| Compound | Space group | System | Method | Remark | Result |
|---|---|---|---|---|---|
| asymmetric 48.9° grain boundary (1 -4 0)/(-10 -2 7) (Σ51) in fcc Cu | - | - | DFT (r2SCAN) | not checked against measurements | grain boundary energy 0.99 J m-2 |
| face-centered cubic barium metal | - | at the r2SCAN equilibrium geometry | HSE06 + Boltzmann transport with a constant mean free path | the same calculation in r2SCAN missed its lab check; this method found a gap on its coarse mesh, which may be false; the lattice has imaginary phonons at 295 K in one or more functionals | ordinary Hall coefficient R_0 in the weak-field limit at 295 K (negative for electron-like carriers) 41.0 ×10⁻¹⁰ m³/C |
| Zn_Si substitutional defect at the (110) twin boundary in MnP-type NiSi | - | preferred segregation site, areal solute density 1/0.68 nm⁻² | DFT (r2SCAN) | - | smallest Zn-Ni spacing around the Zn solute 2.40 angstrom; smallest Zn-Si spacing around the Zn solute 2.49 angstrom; Zn solute charge from Bader analysis 0.32 e; Voronoi volume V_V of solute Zn 12.6 Å³ |
| OSiO adsorbed on Ir(111) | - | - | optB88-vdW//rev-vdW-DF2 | the same calculation in rev-vdW-DF2 missed its lab check | formation energy w.r.t. H2O(g) + SiH4(g) + H2(g) -1.45 eV |
| an isolated pair of neutral Fe and In atoms | - | lowest electronic state found | scalar-relativistic r²SCAN | - | energy of the highest occupied orbital at an internuclear distance of 1.3 Å -3.74 eV; energy of the highest occupied orbital at an internuclear distance of 1.4 Å -3.99 eV; energy of the highest occupied orbital at an internuclear distance of 1.5 Å -4.11 eV; energy of the highest occupied orbital at an internuclear distance of 1.6 Å -3.99 eV; energy of the highest occupied orbital at an internuclear distance of 1.8 Å -3.48 eV; energy of the highest occupied orbital at an internuclear distance of 2 Å -4.07 eV |
| the reaction Al(C2H5)3* → Al(C2H5)2* + C2H5* on Al-terminated Al3Ta(110) | - | - | optB88-vdW//rev-vdW-DF2 | this method puts whole depositions too far uphill | ΔE_r (each adsorbed species calculated separately) 0.07 eV |
| vitreous TiO2 | - | one Ar atom, transition-state structure in the ring of 5 Ti and 5 O forming one cell's limiting constriction, whose centre lies 1.46 Å from the nearest atom of the undistorted network, shortest contact 2.40 Å from guest Ar to host O | r²SCAN+rVV10 | a learned potential made the glass; bonds of the glass change; a lower path may be missing | harmonic vibrational frequency of the guest's highest mode with the glass atoms frozen 320 1/cm; rigid-host harmonic frequency ω of guest mode 2 (in descending order of frequency) 280 1/cm |
| gallium(III) oxide | C2/m | monoclinic β-Ga₂O₃ type, a > c > b, β = 104°, under uniaxial compressive stress along [010] | DFT (r2SCAN) | - | [100] lateral strain at a longitudinal compressive strain of 0.8% 0.4 %; [100] lateral strain at a longitudinal compressive strain of 2% 1.0 %; [100] lateral strain at a longitudinal compressive strain of 4% 2.0 %; [100] lateral strain at a longitudinal compressive strain of 6% 3.1 %; [100] lateral strain at a longitudinal compressive strain of 8% 4.2 %; [100] lateral strain at a longitudinal compressive strain of 10% 5.2 % |
| gas-phase dissociative ionization e⁻ + Co(MeCp)H → Co(MeCp)⁺ + H + 2 e⁻ | - | - | r²SCAN-D4//ωB97X-D3(BJ) | not checked against measurements | thermodynamic energy threshold E_thr at 0 K 9.58 eV |
| amorphous HfO2 surface bearing 6.7 OH groups per nm² | - | full inhibitor layer of diethyl sulfide (bound by Et2S → Et2S*), lateral cell area 1.19 nm², 2.5 molecules per square nanometre | r²SCAN+rVV10 | one patch of a glass that a learned potential made; this layer may not form | maximum gap diameter in the layer after loss of its most weakly bound molecule 5.6 angstrom; fractional coverage based on van der Waals radii 0.76; largest pinhole diameter 3.6 angstrom; average layer height above the surface, taken at the molecules' uppermost atoms 3.2 angstrom |
| Mo(CO)6 adsorbed on amorphous SiO2 with 2.1 OSiMe3 and 2.1 OH per nm² | - | non-dissociative adsorption, θ = 0.69 nm⁻² | r²SCAN+rVV10 | not checked against measurements; one small patch, and a learned potential made the glass; the surface is metastable, as it has a lower form | adsorbate binding energy E_b (more negative = stronger binding) -0.69 eV |
| Ti–Se pair (neutral atoms, isolated) | - | lowest-energy state found, with respect to the isolated atoms | scalar-relativistic CCSD(T) | not checked against measurements; less sure, as one determinant describes the pair poorly | two-body interaction energy at 1.1 Å separation 73.14 eV |
| Ge (Fd-3m) with Te on 1.85% of the Ge sites (8.1×10²⁰ cm⁻³) | - | periodic array of neutral dopants, at the undoped r2SCAN lattice, no spin-orbit coupling, conduction band edge taken at L | TASK on r²SCAN geometries | not checked against measurements | valence-band shift ΔE_v relative to the undoped crystal, aligned at the host cores -0.123 eV; valence-band-edge spectral weight after doping 97 %; percentage contribution of tellurium to the valence band maximum (VBM) 2.8 %; doping-induced conduction band edge shift (aligned at the host cores) -0.204 eV; unfolded spectral weight of the conduction band minimum 85 %; projection of the CBM state onto Te 7.4 % |
| InCl3 adsorbate on a clean CoSi2(111) substrate ending in a Si/Co/Si trilayer | - | non-dissociative adsorption, θ = 0.91 nm⁻² | r²SCAN+rVV10 | at best metastable, as a reacted form is lower in r2SCAN+rVV10 | min. d(In–Si), adsorbate In to surface Si 2.80 angstrom; min. d(In–Co), adsorbate In to surface Co 2.51 angstrom; min. d(Cl–Si), adsorbate Cl to surface Si 2.22 angstrom; largest change in In-Cl bond length on adsorption 0.406 angstrom |
| V_O near the a-SiO2/a-InGaZnO4 interface | - | 5.9 Å into the amorphous SiO2 from interface 2, total charge 0, reaction: Si-Si + HF → Si-F + H-Si | hybrid DFT (HSE06) | one path at one site in one model; not checked against measurements | E_TS − E_FS 2.01 eV |
| electron ionization of gaseous CH2(SiH3)2 with neutral loss of CH2SiH3 to leave SiH3⁺ and 2 free electrons | - | parent molecule: 1,3-disilapropane | B2GP-PLYP-D3(BJ)//ωB97X-D3(BJ) | not checked against measurements | thermodynamic energy threshold E_thr at 0 K 11.69 eV |